## tetragonal lanthanum dicarbide (space group I4/mmm, #139), at 2 GPa
PBE results
volume change: -2.132 %